At the r2SCAN+D3(BJ) level, Cs2Na2HgSb2 (space group R-3m) (remark: doubtful) shows a one-third of the trace of the high-frequency dielectric tensor of 5.411 and a long-wavelength index of refraction (isotropic average) of 2.326. At the GAM level, YVO4 (space group Cmcm) shows a one-third of the trace of the high-frequency dielectric tensor of 3.819 and a long-wavelength index of refraction (isotropic average) of 1.954. In experiments on YVO4 (tetragonal, I41/amd), the refractive index is 2.1 (single crystal, average index). According to r2SCAN+D3(BJ), Sc2InGaN4 (space group Amm2) has a one-third of the trace of the high-frequency dielectric tensor of 6.207 and a long-wavelength index of refraction (isotropic average) of 2.491. According to DFT (r2SCAN), KRbCs$_{2}$Cl$_{3}$F (space group Pm, monoclinic) has a one-third of the trace of the high-frequency dielectric tensor of 2.254 and a long-wavelength index of refraction (isotropic average) of 1.501. According to DFT (PBEsol), Zr$_{2}$La$_{2}$O$_{5}$Te$_{2}$ (space group I4/mmm, tetragonal) (remark: doubtful) has a one-third of the trace of the high-frequency dielectric tensor of 7.346 and a long-wavelength index of refraction (isotropic average) of 2.710. According to DFT (PBEsol), tetragonal CsRb2KH4 (space group P4/mmm, no. 123) has a one-third of the trace of the high-frequency dielectric tensor of 3.021, a long-wavelength index of refraction (isotropic average) of 1.738 and a birefringence (n$_{e}$ − n$_{o}$) of 0.005. At the PBEsol+U level, InGaV2O8 (space group C2/m) shows a one-third of the trace of the high-frequency dielectric tensor of 4.314 and a long-wavelength index of refraction (isotropic average) of 2.077. According to r2SCAN+D3(BJ)-ATM, YSc3O8 (space group Cm) has a one-third of the trace of the high-frequency dielectric tensor of 4.330 and a long-wavelength index of refraction (isotropic average) of 2.081. At the DFT (PBEsol) level, SrTa2SO5 (space group Cm) shows a one-third of the trace of the high-frequency dielectric tensor of 4.708 and a long-wavelength index of refraction (isotropic average) of 2.170. At the AK13 level, InAuS$_{2}$ (space group R$\bar{3}$m, rhombohedral) shows a one-third of the trace of the high-frequency dielectric tensor of 5.949 and a long-wavelength index of refraction (isotropic average) of 2.439. According to DFT (r2SCAN), Ga$_{2}$Se$_{2}$Te (space group I4$_{1}$md, tetragonal) has a one-third of the trace of the high-frequency dielectric tensor of 6.251, a long-wavelength index of refraction (isotropic average) of 2.500 and a birefringence (n$_{e}$ − n$_{o}$) of -0.095. According to AK13, AuCs$_{2}$As (space group Cmcm, orthorhombic) has a one-third of the trace of the high-frequency dielectric tensor of 5.308 and a long-wavelength index of refraction (isotropic average) of 2.304. At the PBEsol+U+D3(BJ) level, HfCu$_{2}$Br$_{6}$ (space group R$\bar{3}$, rhombohedral) shows a one-third of the trace of the high-frequency dielectric tensor of 4.571 and a long-wavelength index of refraction (isotropic average) of 2.138. According to DFT (PBEsol), CdKSbBr$_{3}$Cl$_{3}$ (space group P1, triclinic) has a one-third of the trace of the high-frequency dielectric tensor of 3.626 and a long-wavelength index of refraction (isotropic average) of 1.904. At the DFT (r2SCAN) level, BiSbGeO$_{5}$ (space group Cm, monoclinic) (+2.4% uniaxial deformation along [001], cell otherwise fixed) shows a one-third of the trace of the high-frequency dielectric tensor of 4.665 and a long-wavelength index of refraction (isotropic average) of 2.160. According to DFT (LDA), Rb$_{2}$TeBr$_{4}$I$_{2}$ (space group C2/m, monoclinic) has a one-third of the trace of the high-frequency dielectric tensor of 4.460 and a long-wavelength index of refraction (isotropic average) of 2.112. According to DFT (LDA), B$_{2}$PAs (space group P$\bar{4}$m2, tetragonal) (pressure: 8 GPa) (remark: doubtful) has a one-third of the trace of the high-frequency dielectric tensor of 9.453 and a long-wavelength index of refraction (isotropic average) of 3.075. At the DFT (PBEsol) level, Ca4LaB3O10 (space group Cm) shows a one-third of the trace of the high-frequency dielectric tensor of 3.287 and a long-wavelength index of refraction (isotropic average) of 1.813. At the DFT (PBEsol) level, Li4CaBi2 (space group R-3m) (on the lattice of Li4CaSb2) (remark: doubtful) shows a one-third of the trace of the high-frequency dielectric tensor of 11.91 and a long-wavelength index of refraction (isotropic average) of 3.451. According to DFT (PBEsol), ZnMgGe$_{2}$O$_{6}$ (space group C2/c, monoclinic) has a one-third of the trace of the high-frequency dielectric tensor of 3.791 and a long-wavelength index of refraction (isotropic average) of 1.947. At the DFT (PBEsol) level, Zn$_{3}$HgCd$_{2}$S$_{6}$ (space group P3m1, trigonal) (-2% biaxial strain parallel to (10$\bar{1}$0)) (remark: doubtful) shows a one-third of the trace of the high-frequency dielectric tensor of 6.854 and a long-wavelength index of refraction (isotropic average) of 2.618. At the DFT (PBEsol) level, Al$_{3}$AsSb$_{2}$ (space group I$\bar{4}$m2, tetragonal) (remark: doubtful) shows a one-third of the trace of the high-frequency dielectric tensor of 11.62, a directionally averaged lattice thermal conductivity κ$_{L}$ at 300 K of 28.07 W/mK, an in-plane (⊥ c) lattice thermal conductivity at 300 K of 30.71 W/mK, an average lattice thermal conductivity of the isotopically pure crystal at 300 K of 28.56 W/mK and a long-wavelength index of refraction (isotropic average) of 3.410. At the DFT (r2SCAN) level, Cd$_{3}$Se$_{2}$Te (space group Imm2, orthorhombic) (remark: doubtful) shows a one-third of the trace of the high-frequency dielectric tensor of 6.961 and a long-wavelength index of refraction (isotropic average) of 2.638. According to r2SCAN+D4, Cs2Be2Br3Cl3 (space group P1) has a one-third of the trace of the high-frequency dielectric tensor of 2.599 and a long-wavelength index of refraction (isotropic average) of 1.612. According to DFT (PBEsol), AlGaMgSe$_{3}$Te (space group P1, triclinic) has a one-third of the trace of the high-frequency dielectric tensor of 6.864 and a long-wavelength index of refraction (isotropic average) of 2.620. At the DFT (PBEsol) level, Mg2CdZnTe2Se2 (space group Pmm2) (remark: doubtful) shows a one-third of the trace of the high-frequency dielectric tensor of 6.646 and a long-wavelength index of refraction (isotropic average) of 2.578. At the r2SCAN+D4 level, BiGaMg$_{2}$O$_{6}$ (space group R3, rhombohedral) (-4.5% biaxial strain parallel to (10$\bar{1}$0)) shows a one-third of the trace of the high-frequency dielectric tensor of 4.469 and a long-wavelength index of refraction (isotropic average) of 2.114. According to DFT (PBEsol), Au$_{2}$Ca$_{5}$O$_{8}$ (space group I4/mmm, tetragonal) (remark: doubtful) has a one-third of the trace of the high-frequency dielectric tensor of 4.852 and a long-wavelength index of refraction (isotropic average) of 2.203. According to DFT (PBEsol), Zn$_{2}$SO (space group Pm, monoclinic) (remark: doubtful) has a one-third of the trace of the high-frequency dielectric tensor of 5.931 and a long-wavelength index of refraction (isotropic average) of 2.435. According to DFT (LDA), Zn$_{2}$MgBeS$_{4}$ (space group P$\bar{4}$2m, tetragonal) has a one-third of the trace of the high-frequency dielectric tensor of 5.489, a long-wavelength index of refraction (isotropic average) of 2.343 and a birefringence (n$_{e}$ − n$_{o}$) of -0.001. According to DFT (PBEsol), Ag4ICl3 (space group Pm-3m) has a one-third of the trace of the high-frequency dielectric tensor of 6.075, a long-wavelength index of refraction (isotropic average) of 2.465 and a birefringence (n$_{e}$ − n$_{o}$) of 0.000. According to EV93, BiCdCsCl$_{6}$ (space group P312, trigonal) has a one-third of the trace of the high-frequency dielectric tensor of 2.766, a long-wavelength index of refraction (isotropic average) of 1.663 and a birefringence (n$_{e}$ − n$_{o}$) of -0.130.